Calculated properties

According to hybrid DFT (HSE06), the (010) surface of Sc4SbBi3 (space group P2/c) (8.3 Å film) has a D(E) averaged from about 0.2 eV below to about 0.2 eV above E_F of 0.142 states/eV per atom.
At the HISS level, a neutral Sn antisite on the S site (3-fold site) in a sheet of tin sesquisulfide (simulation box of 30 atoms) (remark: doubtful) shows a VBM depth below vacuum of 5.72 eV.
According to DFT (PBEsol), the CsMnBiCl6 (11-20) surface (space group P312) (6.8 Å thick) has an electron affinity (EA) of 3.65 eV.
According to B1WC, Sn2PbMg2Se2Te3 (space group Immm) (remark: doubtful: it includes the strain energy of another functional's geometry) has an energy relative to the composition-weighted average of Pb3Mg2Se2Te3 and Sn3Mg2Se2Te3 in their Immm forms of 1.020 meV per atom.